DFT results

When the gas-phase reaction SnMe3(NC4H8) → SnMe3 + NC4H8 (NC4H8: pyrrolidino) is calculated with ωB97M-V//PBE0-D3(BJ) (remark: not checked against measurements), the bond strength as the dissociation enthalpy at T = 298 K is 260.4 kJ/mol, the reaction Gibbs energy, Δ_rG, at T = 298 K and p = 1 bar is 207 kJ/mol, the reaction Gibbs energy, Δ_rG, at T = 500 K and p = 1 bar is 168 kJ/mol and the reaction Gibbs energy, Δ_rG, at T = 700 K and p = 1 bar is 130 kJ/mol.

When the gas-phase reaction Sc(NH2)3 → Sc(NH2)2 + NH2 is calculated with CCSD(T)//PBE0-D3(BJ) (remark: not checked against measurements), the bond strength as the dissociation enthalpy at T = 298 K is 432.7 kJ/mol.